## a shorted capacitor of polar (Pca21) Hf0.5Zr0.5O2 (111) between Pt(111) electrodes, 6 cation planes thick, ordered alloy, fcc Pt strained to fit the film, abrupt single-domain model, polarization counted from cubic fluorite, with 1/2 N added for each outermost cation at its top interface, polarized toward the top interface, at the interface that the polarization points away from
r2SCAN+rVV10 results
remark: not checked against measurements; an electrode reconstructed
areal density of O(film)–Pt(electrode) contacts: 6.6 per nm²
shortest O(film)–Pt(electrode) distance: 2.01 Å
interatomic distance averaged over O(film)···Pt(electrode) contacts: 2.11 Å
areal density of Hf(film)–Pt(electrode) contacts: 13.3 per nm²
shortest Hf(film)–Pt(electrode) distance: 3.06 Å
interatomic distance averaged over Hf(film)···Pt(electrode) contacts: 3.45 Å